DFT results

| Compound | System | Method | Remark | Result |
|---|---|---|---|---|
| amorphous Ga-Zn-O with Ga:Zn = 1:2 | Zn atom (bonded to 3 O; to 4 O without the defect; 1.85 Å from the defect) at an O vacancy holding one H (charge -1; as H on metal; the missing O was bonded to 1 Ga and 3 Zn; nearest metals Zn at 1.5 Å, Zn at 1.6 Å, Zn at 1.8 Å, Zn at 2.0 Å and Zn at 3.3 Å) | HSE06 on r2SCAN geometries | such values missed their lab check; a learned potential made the glass; metals trap two of the electrons, and in HSE06 such forms are almost never as stable as charge +1; the sign means little, as η is near 1 | nuclear quadrupole coupling constant C_Q of ⁶⁷Zn -20.8 MHz |
| low-density amorphous InGaZnO4 (4.75 g/cm³) | Zn atom (bonded to 4 O; 3.59 Å from the defect) at an O vacancy (charge 0; the missing O was bonded to 3 In and 1 Ga; nearest metals In at 1.6 Å, In at 2.2 Å, In at 2.5 Å, Ga at 2.6 Å and Zn at 3.4 Å) | r2SCAN | such values missed their lab check; a learned potential made the glass | nuclear quadrupole coupling constant C_Q of ⁶⁷Zn 31.8 MHz; quadrupolar asymmetry parameter ηQ 0.83 |
| amorphous indium gallium zinc oxide with an atomic ratio of In:Ga:Zn = 1:1:4 | Zn atom (bonded to 4 O; 2.55 Å from the defect) at an O vacancy holding one H (charge +1; as H on metal; the missing O was bonded to 4 Zn; nearest metals Zn at 2.1 Å, Zn at 2.3 Å, Zn at 2.4 Å, Zn at 2.6 Å and Zn at 3.3 Å) | LAK on r2SCAN geometries | such values missed their lab check; a learned potential made the glass; includes a lasting rearrangement of the glass | nuclear quadrupole coupling constant C_Q of ⁶⁷Zn 20.1 MHz |
| amorphous In-Zn-O with In:Zn = 1:3 | Zn atom (bonded to 4 O; 2.36 Å from the defect) at interstitial H (charge -1; as a hydroxyl; nearest metals In at 2.3 Å, Zn at 2.4 Å, Zn at 2.6 Å, In at 2.7 Å and Zn at 2.7 Å) | HSE06 on r2SCAN geometries | such values missed their lab check; a learned potential made the glass; it may ionize in a larger cell; metals trap two of the electrons, and in HSE06 such forms are almost never as stable as charge +1 | nuclear quadrupole coupling constant C_Q of ⁶⁷Zn 18.1 MHz |
| amorphous Ga-Zn-O with Ga:Zn = 1:1 | Zn atom (bonded to 4 O at 1.93 to 2.06 Å), defect-free, melt-quenched sample 1 | r2SCAN | such values missed their lab check; a learned potential made the glass | nuclear quadrupole coupling constant C_Q of ⁶⁷Zn -15.4 MHz; quadrupolar asymmetry parameter ηQ 0.34 |
| amorphous In-Zn oxide (In:Zn = 1:5) | Zn atom (bonded to 4 O; 2.55 Å from the defect) at interstitial H (charge +1; as a hydroxyl; nearest metals Zn at 2.5 Å, Zn at 2.5 Å, Zn at 2.5 Å, Zn at 2.6 Å and Zn at 2.7 Å) | LAK on r2SCAN geometries | such values missed their lab check; a learned potential made the glass | nuclear quadrupole coupling constant C_Q of ⁶⁷Zn 28.3 MHz |
| amorphous indium gallium zinc oxide with an atomic ratio of In:Ga:Zn = 5:1:3 | Zn atom (bonded to 4 O; 3.24 Å from the defect) at an O vacancy (charge 0; the missing O was bonded to 1 Ga and 2 Zn; nearest metals Ga at 1.6 Å, Zn at 1.7 Å, Zn at 1.7 Å, Zn at 3.0 Å and Zn at 3.2 Å) | r2SCAN | such values missed their lab check; a learned potential made the glass | nuclear quadrupole coupling constant C_Q of ⁶⁷Zn 25.7 MHz; quadrupolar asymmetry parameter ηQ 0.49 |
| amorphous indium gallium zinc oxide with an atomic ratio of In:Ga:Zn = 1:1:2 | Zn atom (bonded to 4 O; 3.56 Å from the defect) at an O vacancy holding one H (charge -1; as H on metal; the missing O was bonded to 2 Ga and 1 Zn; nearest metals Ga at 1.6 Å, Zn at 2.0 Å, In at 3.0 Å, Zn at 3.2 Å and Zn at 3.4 Å) | r2SCAN | such values missed their lab check; a learned potential made the glass; it may ionize in a larger cell; metals trap two of the electrons, and in HSE06 such forms are almost never as stable as charge +1; includes a lasting rearrangement of the glass | nuclear quadrupole coupling constant C_Q of ⁶⁷Zn -12.6 MHz; quadrupolar asymmetry parameter ηQ 0.78 |
| amorphous Ga-Zn oxide (Ga:Zn = 1:5) | Zn atom (bonded to 4 O; 3.18 Å from the defect) at interstitial H (charge +1; as a hydroxyl; nearest metals Zn at 2.3 Å, Zn at 2.4 Å, Zn at 2.5 Å, Zn at 2.7 Å and Zn at 2.7 Å) | LAK on r2SCAN geometries | such values missed their lab check; a learned potential made the glass; includes a lasting rearrangement of the glass | nuclear quadrupole coupling constant C_Q of ⁶⁷Zn 16.2 MHz |
| amorphous In-Zn-O with In:Zn = 1:1 | Zn atom (bonded to 4 O; 3.31 Å from the defect) at an O vacancy (charge 0; the missing O was bonded to 1 In and 3 Zn; nearest metals In at 1.7 Å, Zn at 1.7 Å, Zn at 1.7 Å, Zn at 2.6 Å and Zn at 3.3 Å) | r2SCAN | such values missed their lab check; a learned potential made the glass | nuclear quadrupole coupling constant C_Q of ⁶⁷Zn 25.8 MHz; quadrupolar asymmetry parameter ηQ 0.14 |
| amorphous indium gallium zinc oxide with an atomic ratio of In:Ga:Zn = 2:1:1 | Zn atom (neighbours O at 1.91, 1.95 and 2.02 Å; H at 1.72 Å; nearest metal Zn at 2.98 Å; 1.72 Å from the defect) at an O vacancy holding two H (charge +2; as one H on metal and a hydroxyl; the missing O was bonded to 1 In, 1 Ga and 2 Zn; nearest metals In at 1.8 Å, Zn at 2.0 Å, Zn at 2.2 Å, Ga at 2.4 Å and Zn at 3.6 Å) | HSE06 on r2SCAN geometries | such values missed their lab check; a learned potential made the glass | nuclear quadrupole coupling constant C_Q of ⁶⁷Zn -27.6 MHz; quadrupolar asymmetry parameter ηQ 0.72 |
| amorphous In-Ga-Zn oxide (In:Ga:Zn = 5:1:6) | Zn atom (bonded to 4 O at 1.95 to 2.00 Å), defect-free, quenched sample 4 | HSE06 on r2SCAN geometries | such values missed their lab check; a learned potential made the glass | nuclear quadrupole coupling constant C_Q of ⁶⁷Zn 21.4 MHz |